First-principles data

MoO₂Cl₂ adsorbed on the clean Pt(111) surface, coverage 0.94 per nm², intact
functional: r2SCAN+rVV10
remark: this method missed its lab check; the program warned about an electronic state; partly dissociated, with a bond stretched by over 18%
adsorption energy (negative if bound): -1.71 eV

hydroxylated α-Al₂O₃(0001) (15.3 μ-OH nm⁻²) after adsorbing 4.4 HCl nm⁻², reaction HCl(g) → HCl(surface, split or whole), 1.37 nm² cell
functional: (RPA+rSE)@PBEsol//r2SCAN+rVV10
remark: not checked against measurements
mean reaction energy (from zero up to this coverage): -0.56 eV

Si₂Cl₆ adsorbed on the clean Mo(110) surface, coverage 0.89 per nm², intact
functional: r2SCAN+rVV10
remark: at best metastable, as a reacted form is lower in r2SCAN+rVV10
net Bader charge on the adsorbate: -0.41 e
work function change on adsorption: -0.96 eV

chain-C6 adsorbed on Al-terminated γ-TiAl(110), chain-C6: a chain of bare carbon atoms
functional: RPBE//rev-vdW-DF2
remark: the same calculation in rev-vdW-DF2 missed its lab check
formation energy (against CH4(g) and H2(g)): 9.89 eV

2H-MoS₂ in #194, sulfur-site fluorine, 2H polytype, at the measured lattice, charge -1, atom: S with 3 Mo at 2.39 to 2.43 Å, 3.5 Å from the defect
functional: HSE06 ΔSCF on r2SCAN geometries
remark: such values missed their lab check, which had only other elements
core-level S 2p binding-energy shift (relative to the perfect crystal): -0.59 eV

gas-phase reaction AsH2(hmds) → AsH2 + hmds, hmds: bis(trimethylsilyl)amido
functional: r2SCAN-D4//PBE0-D3(BJ)
remark: not checked against measurements
bond dissociation enthalpy at 298 K: 259.6 kJ/mol

bixbyite In2O3 in Ia-3, C on O's site next to interstitial H, charge +1, C1 symmetry, local vibrational mode: the 6th highest of 6, in a phonon gap
functional: r2SCAN meta-GGA
remark: may lie within the host's longitudinal optical band
share of the mode's kinetic energy (on the defect's C): 0.13
share of the mode's kinetic energy (on an O 1.49 Å from the defect's C): 0.11
share of the mode's kinetic energy (on a nearby O, the highest in share of 3 such): 0.09
share of the mode's kinetic energy (on an In 2.31 Å from the defect's C): 0.06
share of the mode's kinetic energy (on a nearby O, the 2nd highest in share of 3 such): 0.06
share of the mode's kinetic energy (on a nearby O, the 3rd highest in share of 3 such): 0.06

CH adsorbed on Al/Sc-terminated Al3Sc(111) precovered with 13.8 N per nm², 1.16 nm² cell
functional: optB88-vdW//rev-vdW-DF2
remark: the same calculation in rev-vdW-DF2 missed its lab check on clean surfaces; the surface itself rearranges; the layer rearranges into a higher form than its reference, and a lower one may exist; an adsorbed state may be short-lived; the layer has a lower arrangement that the search missed; the layer is metastable
formation energy (against CH4(g) and H2(g)): 0.71 eV
change in adsorption energy from the clean surface (positive if weaker): -0.50 eV

freestanding HfO₂ membrane with (100) faces and 8 cation layers, derived from the tetragonal P42/nmc polymorph, indexed on a 3.6 × 3.6 × 5.2 Å cell, with 3 H2O taken up on each face per 37 Å² cell
functional: one-shot HSE06 on r2SCAN+rVV10 orbitals and geometries
remark: not checked against measurements
energy of the crystal that it was cut from relative to the bulk monoclinic (P21/c) phase: 155.5 meV per cation

diffusion of the Cu vacancy along the (211) twin boundary in θ-CuAl2
functional: DFT (PBEsol)
remark: not checked against measurements
segregation energy from the same defect in bulk CuAl2 (negative if bound): -0.33 eV

gaseous TiEtCl3⁺, doublet, cation of: trichloro(ethyl)titanium
functional: ωB97X-D3(BJ)
Ti-C distance (center to ligand): 2.298 Å
Ti-Cl distance (center to ligand): 2.121 Å
smallest C-Ti-Cl angle: 103 degrees
largest C-Ti-Cl angle: 105 degrees
smallest Cl-Ti-Cl angle: 114 degrees
largest Cl-Ti-Cl angle: 115 degrees

amorphous SiO₂ surface bearing 4.1 OH groups per nm², reaction O-H* + HfCpCl3 → O-Hf(C5H5)Cl2* + HCl (HfCpCl3 = trichloro(cyclopentadienyl)hafnium), 1.45 nm² cell
functional: HSE06-D3(BJ)//r2SCAN+rVV10
remark: not checked against measurements; one patch of a glass that a learned potential made; the slab has a lower form
reaction energy (from the separated reactants to the adsorbed products): -0.95 eV
reaction energy (from the separated reactants to the separated products): -0.58 eV
desorption energy of the gaseous product: 0.37 eV

lone Sn adatom on a suspended h-BN sheet, one layer thick, with a tetravacancy of one N and its three neighbours, its 6 edge atoms replaced by O
functional: HSE06+rVV10 on r2SCAN+rVV10 geometries
remark: not checked against measurements; assumes that the spin changes freely
barrier to pass through the sheet from where it lands: 1.24 eV

clean Si0.75Ge0.25(001)-2×1, band of the Si-H stretch of SiH3 bonded to Si (one mode per cell) at the reacting site after the step SiH4(g) → SiH3* + H* (at the two atoms of one dimer (bare Si and bare Si)), 2.4 nm² cell
functional: DFT (PBEsol)
remark: not checked against measurements; the product may have lower forms; rough, from few k-points
infrared intensity (per cell, summed over both in-plane directions): 54 km/mol

Sc-substituted wurtzite AlN (50% cation-site substitution), (0001) film at 0% biaxial strain, one quasi-random Al24Sc24N48 cell, uniform polarization reversal through the layered hexagonal structure
functional: r2SCAN+rVV10
spontaneous polarization (half the charge switched along c): 80.2 μC/cm²
mean travel of the anions relative to the cations: 0.759 Å
effective charge of an anion over its travel: -3.15 e

bare TiN (100) substrate, surface Ti atom (bonded to 5 N, and to Cl of the adsorbate; 0.1 Å below the adsorbate-free surface's top heavy atom; one of 5 alike) beside intact adsorbed Si2Cl6, coverage 0.86 per nm²
functional: PBEsol ΔSCF on r2SCAN+rVV10 geometries
remark: its lab check passed, but had no case like this; partly dissociated, with a bond stretched by over 18%
core-level Ti 2p3/2 binding-energy shift (relative to the substrate's own line): 0.18 eV

Al(Me-amd)(CH3)2 adsorbed on Ni(111), Me-amd: N,N'-dimethylacetamidinate
functional: optB88-vdW//rev-vdW-DF2
remark: the same calculation in rev-vdW-DF2 missed its lab check
adsorption energy (negative if bound): -1.90 eV
formation energy (against Al(s), CH4(g), NH3(g) and H2(g)): 2.39 eV

dissociation of adsorbed Ru(C₂H₅)Cl(CO)₃ into adsorbed RuCl(CO)₃ and C₂H₅ on the Al-terminated RuAl(100) surface
functional: r2SCAN+rVV10//rev-vdW-DF2
remark: the same calculation in rev-vdW-DF2 missed its lab check
activation barrier from the adsorbed reactant: 0.61 eV

amorphous In-Ga-Zn oxide (In:Ga:Zn = 2:3:1), O atom (bonded to 2 In, 1 Ga and 1 Zn; 3.08 Å from the defect) at interstitial H (charge +1; as a hydroxyl; nearest metals Ga at 2.4 Å, Ga at 2.7 Å, In at 2.7 Å, Zn at 2.8 Å and Ga at 2.9 Å)
functional: LAK on r2SCAN geometries
remark: such values missed their lab check; a learned potential made the glass
quadrupole coupling C_Q of ¹⁷O: -3.20 MHz

aqueous cleavage of the Si-O bond of Si(CH2Cl)(OH)2-OSiH3 (a cluster model of a low-k film or a silane's monolayer) by HF with H3O⁺, 3 further explicit waters, etchant at 1 mol/L, its parts already together, an alternative to the lowest path found, associative path
functional: ωB97M-V/C-PCM//B3LYP-D4
remark: this method missed its lab check; the vibrations don't confirm a saddle
Gibbs energy barrier at 25 °C (largest rise from the reactants or any minimum reached first): 81.7 kJ/mol

HCO adsorbed on Rh(111) already carrying 4.0 CHC adsorbates per square nanometre, 1.01 nm² cell
functional: optB88-vdW//rev-vdW-DF2
remark: the same calculation in rev-vdW-DF2 missed its lab check on clean surfaces; the surface itself rearranges; the layer rearranges into a lower form than its reference; an adsorbed state may be short-lived
change in adsorption energy from the clean surface (positive if weaker): 0.04 eV

splitting of surface-bound SiOC(CH₃)(CHC(CH₃)(O)) into surface-bound acac and one Si adatom on the (10-15) face of Ru, acac: acetylacetonate
functional: rev-vdW-DF2
remark: this method missed its lab check
activation barrier from the adsorbed reactant: 0.64 eV

the gas-phase reaction BF3 + H2O → BF2(OH) + HF
functional: PBE0-D3(BJ)
remark: not checked against measurements; the barrier from the reactants' complex may be much higher
activation enthalpy at 298 K (one step, from separated reactants): 57.0 kJ/mol
activation entropy at 298 K and 1 bar (one step, from separated reactants): -142 J/(mol K)

bond scission of adsorbed SiF₃N(CH₃)₂ that gives N(CH₃)₂* and SiF₃* on Si-terminated WSi₂(112) with the tetragonal crystal structure
functional: RPBE//rev-vdW-DF2
energy of the transition state relative to the gas-phase reactant: 0.97 eV

gas-phase reaction ZrCl4 → ZrCl3 + Cl
functional: a collision-limit estimate on r2SCAN-D4//PBE0-D3(BJ)
remark: not checked against measurements
log10 of an upper bound on the high-pressure rate constant in s⁻¹ (200 °C): -35.8
log10 of an upper bound on the high-pressure rate constant in s⁻¹ (300 °C): -26.5
log10 of an upper bound on the high-pressure rate constant in s⁻¹ (400 °C): -20.0

reduced-density amorphous InGaZnO₄ (ρ = 4.75 g cm⁻³), Ga atom (bonded to 4 O; 3.59 Å from the defect) at interstitial H (charge -1; as a hydroxyl; nearest metals Zn at 2.5 Å, In at 2.8 Å, Ga at 2.9 Å, In at 2.9 Å and Ga at 3.5 Å)
functional: LAK on r2SCAN geometries
remark: such values missed their lab check; a learned potential made the glass; it may ionize in a larger cell; metals trap two of the electrons, and in HSE06 such forms are almost never as stable as charge +1; includes a lasting rearrangement of the glass
quadrupole coupling C_Q of ⁷¹Ga: 12.7 MHz

the gas-phase reaction [Cu(Me-amd)]2 → 2 Cu(Me-amd), Me-amd: N,N'-dimethylacetamidinato
functional: a collision-limit estimate on r2SCAN-D4//PBE0-D3(BJ)
remark: not checked against measurements
log10 of an upper bound on the high-pressure rate constant in s⁻¹ (200 °C): -29.4
log10 of an upper bound on the high-pressure rate constant in s⁻¹ (300 °C): -20.5
log10 of an upper bound on the high-pressure rate constant in s⁻¹ (400 °C): -14.3

amorphous phase of In-Ga-Zn-O with 1:1:2 cation stoichiometry, Ga atom (bonded to 4 O; 3.46 Å from the defect) at interstitial H (charge -1; as a hydroxyl; nearest metals In at 2.5 Å, In at 2.6 Å, Zn at 2.6 Å, Zn at 2.8 Å and In at 2.9 Å)
functional: r2SCAN meta-GGA
remark: such values missed their lab check; a learned potential made the glass; metals trap two of the electrons, and in HSE06 such forms are almost never as stable as charge +1
quadrupole coupling C_Q of ⁷¹Ga: 13.1 MHz
field-gradient asymmetry η: 0.70

2H-MoS₂ (P63/mmc) containing 2.3×10²¹ cm⁻³ substitutional Re_Mo defects (12.5% of Mo sites), bulk layered crystal, periodic array of neutral dopants, at the undoped r2SCAN+rVV10 lattice, no spin-orbit coupling
functional: r2SCAN on r2SCAN+rVV10 geometries
remark: the same calculation in HSE06 missed its lab check; the sampled k-points may miss some valleys
optical effective mass (undoped host with as many electrons in jellium): 0.798 m_e
unscreened plasma energy (undoped host with as many electrons in jellium): 2.00 eV

Ti in #194, vacancy-trapped fluorine, vacancies in equilibrium, under 1 bar each of HF and H2, if no compound forms
functional: PBEsol on rescaled r2SCAN geometries
remark: not checked against measurements
log10 of the solubility in F atoms per host atom (100 °C): -14.2
log10 of the solubility in F atoms per host atom (400 °C): -9.5
log10 of the solubility in F atoms per host atom (800 °C): -7.3

amorphous In-Ga-Zn oxide (In:Ga:Zn = 5:1:6), O atom (bonded to 3 In and 1 Zn; 3.46 Å from the defect) at an O vacancy holding two H (charge +2; as one H on metal and a hydroxyl; the missing O was bonded to 1 In, 1 Ga and 1 Zn; nearest metals Zn at 1.7 Å, Ga at 2.0 Å, In at 2.8 Å, Zn at 3.3 Å and Zn at 3.3 Å)
functional: r2SCAN meta-GGA
remark: such values missed their lab check; a learned potential made the glass; the sign means little, as η is near 1
quadrupole coupling C_Q of ¹⁷O: 1.96 MHz
field-gradient asymmetry η: 0.95

a-InZnO (In:Zn = 1:5), O atom (bonded to 4 Zn at 1.90 to 2.01 Å), defect-free, quenched sample 1
functional: r2SCAN meta-GGA
remark: such values missed their lab check; a learned potential made the glass
quadrupole coupling C_Q of ¹⁷O: -1.17 MHz
field-gradient asymmetry η: 0.88